Computed values

TPSS gives CaYPS (P4/mmm) ((100) plane strained biaxially by -2.4%) a density of states within about 0.2 eV of the Fermi energy of 0.025 states/eV per atom, a strain energy per atom of 13.17 meV/atom and a mean biaxial stress (tension positive) of -3.890 GPa. MACE-MPA-0 (machine-learned potential) gives HfCo3P2 (P6/mmm) a formation energy from the elements of -0.74 eV atom⁻¹. DFT (PBE) predicts that Hf2ZrTiO8 (P-42m) ((001) plane strained biaxially by -3%) (remark: doubtful) has a directional harmonic mean hole mass ⟨1/mh*⟩⁻¹ of 2.574 m_e and a strain energy per atom of 28.09 meV/atom. GFN1-xTB (tight binding) predicts that Ge5Si (P-3m1) (remark: without LO-TO splitting) has a highest-frequency Γ mode without LO–TO splitting of 315 cm-1.